We ran DFT (r2SCAN) on Sc4SeS3 in Pm-3m and found that its wavelength (dip in reflectance) is 420 nm and its reflectance (dip in reflectance) is 2 %.

When Mg3Rh2Ga2 in R-3m is calculated with DFT (r2SCAN), the absorption of a small sphere in water (400 to 700 nm) is 20 μm²/μm³ and the absorption of a small sphere in water (700 to 1350 nm) is 5.6 μm²/μm³.

When ScMn5Al7 in Imm2 is calculated with DFT (r2SCAN), the nearest neighbours (Mn–Mn) is 2.51 Å, the nearest neighbours (Mn–Al) is 2.53 Å and the nearest neighbours (Sc–Al) is 2.92 Å.

When CaCuPtO4 in C2/c is calculated with DFT (r2SCAN), the elastic constant (C11) is 144 GPa, the elastic constant (C12) is 79.2 GPa, the elastic constant (C13) is 108 GPa, the elastic constant (C22) is 195 GPa, the elastic constant (C23) is 122 GPa and the elastic constant (C33) is 232 GPa.

We ran r2SCAN+U on Ca2CoHfO6 in P21/c and found that its hole mass (at 3° from a) is 5.6 m_e, its hole mass (along b) is 11 m_e and its hole mass (at 3° from the normal to the ab plane) is 13 m_e.

We ran DFT (r2SCAN) on ScNiPdIn in F-43m and found that its interband ε2 (3 eV) is 9.4 and its interband ε2 (5 eV) is 4.7.

We ran DFT (r2SCAN) on CaMgIn in P63/mmc and found that its width of hyperbolic range is 0.00 eV and its mean interband ε2 from 800 to 2500 nm is 23.

When HfZrSeS5 in Pm is calculated with r2SCAN+rVV10, the formation energy is -1.39 eV per atom.

We ran DFT (r2SCAN) on SrAu10Sn in Pmmm and found that its permittivity at 633 nm (ε1) is -8.6 and its permittivity at 633 nm (ε2) is 12.

We ran DFT (r2SCAN) on La3MnPt8 in R3m and found that its field gradient Vzz (Mn) is -3.18 ×10²¹ V/m², its field gradient's asymmetry (Mn) is 0.00, its quadrupole coupling size (Mn) is 25.4 MHz and its highest NQR line (Mn) is 7.61 MHz.

We ran DFT (r2SCAN) on ScRuSn in P4/nmm and found that its resistivity times mean free path along worst axis is 29.4 ×10⁻¹⁶ Ω m².

We ran DFT (r2SCAN) on Np3Se4 in I-43d and found that its states at the Fermi level per eV per atom of its element (Np 6d) is 0.35, its states at the Fermi level per eV per atom of its element (Np 5f) is 0.61 and its states at the Fermi level per eV per atom of its element (Se 4p) is 0.040.

We ran DFT (r2SCAN) on Gd2O2Te in I4/mmm and found that its mean Bader charge (Gd) is 2.04 e, its mean Bader charge (O) is -1.37 e and its mean Bader charge (Te) is -1.33 e.

When Tl2UI4Br2 in C2/m is calculated with hybrid DFT (HSE06), the theoretical band gap is 2.52 eV.

When YAuSe2 in P-421m is calculated with DFT (r2SCAN), the electron mass (in the ab plane) is 0.22 m_e and the electron mass (along c) is 0.30 m_e.

We ran DFT (r2SCAN) on Sc2HfCu3 in Cmmm and found that its formation energy is -0.20 eV per atom.

When Pb2HgNpO8 in Cmmm is calculated with DFT (r2SCAN), the mean Bader charge (Pb) is 2.17 e, the mean Bader charge (Hg) is 1.19 e, the mean Bader charge (Np) is 2.85 e and the mean Bader charge (O) is -1.05 e.

We ran DFT (r2SCAN) on RbGa3(SeO3)2F6 in P63mc and found that its nearest neighbours (Se–O) is 1.70 Å, its nearest neighbours (Ga–O) is 1.88 Å, its nearest neighbours (Ga–F) is 1.93 Å and its nearest neighbours (Rb–O) is 3.11 Å.

We ran r2SCAN+rVV10 on RbLuCdSe3 in Cmcm and found that its field gradient Vzz (Rb) is 1.85 ×10²¹ V/m², its field gradient's asymmetry (Rb) is 0.43, its quadrupole coupling size (Rb) is 5.97 MHz, its highest NQR line (Rb) is 3.07 MHz, its field gradient Vzz (Lu) is 11.4 ×10²¹ V/m² and its field gradient's asymmetry (Lu) is 0.22.

When Y4RhIn12 in Im-3m is calculated with DFT (r2SCAN), the field gradient Vzz (Y) is 3.40 ×10²¹ V/m², the field gradient's asymmetry (Y) is 0.00 and the field gradient Vzz (Rh) is 0.00 ×10²¹ V/m².

We ran r2SCAN+rVV10 on Ba2AuGa in R3m and found that its density is 5.63 g/cm³.

When TiNbAs in Pmmn is calculated with DFT (r2SCAN), the mean interband ε2 from 800 to 2500 nm is 46.

When KCuPuS3 in Cmcm is calculated with DFT (r2SCAN), the effective density of valence states at 300 K is 9.6e+19 per cm³, the distance to the next valence band of its spin is 0.20 eV and the distance to the valence top of the other spin is 0.44 eV.

We ran DFT (r2SCAN) on Dy2Ti2O5Se2 in I4/mmm and found that its distance to the next valence band is 0.00 eV.